{"formula": "gas-phase reaction MoO(OH)4 → MoO(OH)3 + OH", "xc": "PBE0-D3(BJ)", "d_reactant(Mo-O), leaving ligand [Å]": 1.934, "cumulative Wiberg-Mayer bond order of the leaving ligand to the remaining fragment": 0.77, "relaxed force constant of the bond that breaks [N/m]": 250, "Q_Bader(L), L = leaving ligand, reactant geometry [e]": -0.56, "electronic dissociation energy with fragments kept at their geometries in the reactant [kJ/mol]": 385}
{"formula": "gas-phase reaction MoO2(OH)2 → MoO2(OH) + OH", "xc": "PBE0-D3(BJ)", "d_reactant(Mo-O), leaving ligand [Å]": 1.874, "cumulative Wiberg-Mayer bond order of the leaving ligand to the remaining fragment": 0.86, "relaxed force constant of the bond that breaks [N/m]": 406, "Q_Bader(L), L = leaving ligand, reactant geometry [e]": -0.53, "electronic dissociation energy with fragments kept at their geometries in the reactant [kJ/mol]": 469}
{"formula": "gas-phase reaction Mo(OMe)5 → Mo(OMe)4 + OMe", "xc": "PBE0-D3(BJ)", "d_reactant(Mo-O), leaving ligand [Å]": 1.929, "cumulative Wiberg-Mayer bond order of the leaving ligand to the remaining fragment": 0.79, "relaxed force constant of the bond that breaks [N/m]": 302, "Q_Bader(L), L = leaving ligand, reactant geometry [e]": -0.55, "electronic dissociation energy with fragments kept at their geometries in the reactant [kJ/mol]": 379}
{"formula": "gas-phase reaction Mo(OiPr)5 → Mo(OiPr)4 + OiPr", "xc": "PBE0-D3(BJ)", "d_reactant(Mo-O), leaving ligand [Å]": 1.928, "cumulative Wiberg-Mayer bond order of the leaving ligand to the remaining fragment": 0.79, "relaxed force constant of the bond that breaks [N/m]": 299, "Q_Bader(L), L = leaving ligand, reactant geometry [e]": -0.55, "electronic dissociation energy with fragments kept at their geometries in the reactant [kJ/mol]": 367}
{"formula": "gas-phase reaction Mo(CO)5(thf) → Mo(CO)5 + THF", "case": "thf: tetrahydrofuran", "xc": "PBE0-D3(BJ)", "d_reactant(Mo-O), leaving ligand [Å]": 2.285, "cumulative Wiberg-Mayer bond order of the leaving ligand to the remaining fragment": 0.20, "relaxed force constant of the bond that breaks [N/m]": 96, "Q_Bader(L), L = leaving ligand, reactant geometry [e]": 0.05, "electronic dissociation energy with fragments kept at their geometries in the reactant [kJ/mol]": 112}
{"formula": "gas-phase reaction MoO(OMe)4 → MoO(OMe)3 + OMe", "xc": "PBE0-D3(BJ)", "d_reactant(Mo-O), leaving ligand [Å]": 1.904, "cumulative Wiberg-Mayer bond order of the leaving ligand to the remaining fragment": 0.78, "relaxed force constant of the bond that breaks [N/m]": 297, "Q_Bader(L), L = leaving ligand, reactant geometry [e]": -0.53, "electronic dissociation energy with fragments kept at their geometries in the reactant [kJ/mol]": 390}
{"formula": "gas-phase reaction MoO2Br2 → MoOBr2 + O", "xc": "PBE0-D3(BJ)", "d_reactant(Mo-O), leaving ligand [Å]": 1.661, "cumulative Wiberg-Mayer bond order of the leaving ligand to the remaining fragment": 1.88, "relaxed force constant of the bond that breaks [N/m]": 871, "Q_Bader(L), L = leaving ligand, reactant geometry [e]": -0.75, "electronic dissociation energy with fragments kept at their geometries in the reactant [kJ/mol]": 618}
{"formula": "gas-phase reaction MoCl5(OH) → MoCl5 + OH", "xc": "PBE0-D3(BJ)", "d_reactant(Mo-O), leaving ligand [Å]": 1.834, "cumulative Wiberg-Mayer bond order of the leaving ligand to the remaining fragment": 1.10, "relaxed force constant of the bond that breaks [N/m]": 357, "Q_Bader(L), L = leaving ligand, reactant geometry [e]": -0.36, "electronic dissociation energy with fragments kept at their geometries in the reactant [kJ/mol]": 309}
{"formula": "gas-phase reaction MoCl3(OiPr)2 → MoCl3(OiPr) + OiPr", "xc": "PBE0-D3(BJ)", "d_reactant(Mo-O), leaving ligand [Å]": 1.802, "cumulative Wiberg-Mayer bond order of the leaving ligand to the remaining fragment": 1.12, "relaxed force constant of the bond that breaks [N/m]": 438, "Q_Bader(L), L = leaving ligand, reactant geometry [e]": -0.37, "electronic dissociation energy with fragments kept at their geometries in the reactant [kJ/mol]": 399}
{"formula": "gas-phase reaction MoO2 → MoO + O", "xc": "PBE0-D3(BJ)", "d_reactant(Mo-O), leaving ligand [Å]": 1.682, "cumulative Wiberg-Mayer bond order of the leaving ligand to the remaining fragment": 1.94, "relaxed force constant of the bond that breaks [N/m]": 772, "Q_Bader(L), L = leaving ligand, reactant geometry [e]": -0.86, "electronic dissociation energy with fragments kept at their geometries in the reactant [kJ/mol]": 608}
{"formula": "gas-phase reaction MoF3(OH)2 → MoF3(OH) + OH", "xc": "PBE0-D3(BJ)", "d_reactant(Mo-O), leaving ligand [Å]": 1.848, "cumulative Wiberg-Mayer bond order of the leaving ligand to the remaining fragment": 1.02, "relaxed force constant of the bond that breaks [N/m]": 427, "Q_Bader(L), L = leaving ligand, reactant geometry [e]": -0.45, "electronic dissociation energy with fragments kept at their geometries in the reactant [kJ/mol]": 413}
{"formula": "the gas-phase reaction MoCl5(OEt) → MoCl5 + OEt", "xc": "PBE0-D3(BJ)", "d_reactant(Mo-O), leaving ligand [Å]": 1.800, "cumulative Wiberg-Mayer bond order of the leaving ligand to the remaining fragment": 1.17, "relaxed force constant of the bond that breaks [N/m]": 425, "Q_Bader(L), L = leaving ligand, reactant geometry [e]": -0.24, "electronic dissociation energy with fragments kept at their geometries in the reactant [kJ/mol]": 308}
{"formula": "the gas-phase reaction MoCl5(OiPr) → MoCl5 + OiPr", "xc": "PBE0-D3(BJ)", "d_reactant(Mo-O), leaving ligand [Å]": 1.789, "cumulative Wiberg-Mayer bond order of the leaving ligand to the remaining fragment": 1.19, "relaxed force constant of the bond that breaks [N/m]": 455, "Q_Bader(L), L = leaving ligand, reactant geometry [e]": -0.23, "electronic dissociation energy with fragments kept at their geometries in the reactant [kJ/mol]": 320}